Computed values

1. Ni4CoO8 in C2/m, No. 12: r²SCAN+U (remark: the magnetic order is undecided) largest atomic moment 1.67 μB, magnetisation 0.09 T, lead of parallel spins over the best other order -2 meV per magnetic atom
2. Sc3CoSi3 in C2/m, No. 12: r2SCAN (remark: the magnetic order is undecided) largest atomic moment 0.70 μB, magnetisation 0.00 T, size of the spin polarisation at Fermi level 0.0 %, lead of parallel spins over the best other order -1 meV per magnetic atom